Simulation summary

Cl at the symmetric Σ9 (114)[1-10] tilt GB in Ir (fcc), 0.8 solute atoms per nm²; r²SCAN (remark: this method missed its lab check; a lower structure may exist); E_seg at the most stable site (reference: most stable site in bulk Ir, negative = bound) -2.15 eV